{"formula": "ScPdGa4", "sg": "P21/m", "case": "Ge substituting for Ga (5-fold site), 1 in 16", "xc": "HSE06", "DOS within ~0.4 eV of EF [states/eV per atom]": 0.243}
{"formula": "Nb₅WC₃", "sg": "P3m1, No. 156", "xc": "v2-sregTM", "DOS within ~0.4 eV of EF [states/eV per atom]": 0.425}
{"formula": "Ti₅Se₈", "sg": "C2/m, No. 12", "case": "Br_{Se} (site 3 of 3), substituted fraction x = 1/16", "xc": "PBEsol", "DOS within ~0.4 eV of EF [states/eV per atom]": 0.667}
{"formula": "Ag₁₂Sn₃Sb", "sg": "Fmm2, No. 42", "xc": "r2SCAN", "DOS within ~0.4 eV of EF [states/eV per atom]": 0.246, "mixing enthalpy with respect to Pmmn Ag₃Sn and Pmmn Ag₃Sb [meV/atom]": -0.075}
{"formula": "AuBiOS", "sg": "Cmme, No. 67", "xc": "WC", "DOS within ~0.4 eV of EF [states/eV per atom]": 0.049}
{"formula": "PtPd₂Al", "sg": "I4/mcm, No. 140", "case": "Ag_{Pt}, substituted fraction x = 1/8", "xc": "AM05", "DOS within ~0.4 eV of EF [states/eV per atom]": 0.554}
{"formula": "Co6Hf2ZrSi6", "sg": "Fmmm", "xc": "HSE12s", "DOS within ~0.4 eV of EF [states/eV per atom]": 0.280}
{"formula": "Ni₅InTe", "sg": "P4/mmm, No. 123", "case": "Se_{Te}, substituted fraction x = 1/4", "xc": "PBEsol", "DOS within ~0.4 eV of EF [states/eV per atom]": 0.612}
{"formula": "Hf₂TiCrN₄", "sg": "I4̄m2, No. 119", "case": "neutral Cr_{Ti}, supercell of 32 atoms", "xc": "PBEsol", "DOS within ~0.4 eV of EF [states/eV per atom]": 0.449, "spin polarization P close to the Fermi level [%]": 9.16, "total spin moment ms of the cell [μB]": 11.22, "highest spin moment of any atom [μB]": 2.298}
{"formula": "Hf4TaSe10", "sg": "C2/m", "case": "neutral Cu interstitial, 30-atom cell", "xc": "optB86b-vdW", "remark": "doubtful: the cells may differ in a second way, such as a distortion that only some of them made, so their differences needn't come from the stated change", "DOS within ~0.4 eV of EF [states/eV per atom]": 0.259}
{"formula": "D022 tantalum trialuminide", "case": "Bi-for-Al substitution (site 1 of 2), 1-in-27 replacement", "xc": "BEEF-vdW", "DOS within ~0.4 eV of EF [states/eV per atom]": 0.287}
{"formula": "V₂Ir₉Cu", "sg": "P4/mmm, No. 123", "case": "neutral Vac_{Ir} (site 3 of 4), supercell of 48 atoms", "xc": "r2SCAN", "DOS within ~0.4 eV of EF [states/eV per atom]": 0.775}
{"formula": "RuAgCuO₄", "sg": "Imma, No. 74", "xc": "r2SCAN+rVV10", "DOS within ~0.4 eV of EF [states/eV per atom]": 0.234, "spin polarization P close to the Fermi level [%]": -10.73, "highest spin moment of any atom [μB]": 1.598}
{"formula": "Ta₄N₅", "sg": "I4/m, No. 87", "xc": "mBEEF", "DOS within ~0.4 eV of EF [states/eV per atom]": 0.181}
{"formula": "PdCuSn", "sg": "P4/nmm, No. 129", "xc": "r2SCAN", "remark": "doubtful", "DOS within ~0.4 eV of EF [states/eV per atom]": 0.444}
{"formula": "Ag2Au2GeSb3", "sg": "P4/mmm", "xc": "vdW-DF-C09", "DOS within ~0.4 eV of EF [states/eV per atom]": 0.478}